Calculated properties

HISS gives near-interfacial V_O in Si0.75Ge0.25(001)/SiO2/HfO2 (Si0.75Ge0.25 pseudomorphic to Si) (0.3 Å into the Si0.75Ge0.25 from interface 1, the upper (001) face of Si0.75Ge0.25 against SiO2, total charge 0, reaction: Si-Si + NH3 → Si-NH2 + H-Si) (remark: one path at one site in one model; the molecule starts bonded to another atom; not checked against measurements) an initial-state energy relative to the isolated neutral site and gas-phase NH3 of -1.80 eV. HISS gives an O vacancy near the interface of a-SiO2 on ML MoS2 (2.5 Å into the amorphous SiO2 from interface 1, total charge 0, reaction: Si-Si + NH3 → Si-NH2 + H-Si) (remark: one path at one site in one model; not checked against measurements) an initial-state energy relative to the isolated neutral site and gas-phase NH3 of -0.68 eV, an energy at the top of the minimum-energy path relative to the unreacted neutral site and isolated NH3 of 0.76 eV and an energy of the final state with respect to the neutral site plus free NH3 of -2.19 eV.